DFT results

Compound & Space group & Case & Functional & Remark & net spin magnetisation per cell [μ_B] & Maximum local spin moment [μ_B] \\
\hline
CrS$_2$ & R3m & Cl atom occupying a S lattice site (ClS) (site 1 of 2), 1 in 32 & r²SCAN+D3(BJ) & doubtful: the moment doesn't fit the electron count, so bands are partly filled on this k-mesh & 1.246 & 2.292 \\
Sr2PbO4-type Cd$_2$SnO$_4$ & - & Ca atom occupying a Sn lattice site (CaSn), 1 in 4 & vdW-DF-cx & - & 0.001 & 0.000 \\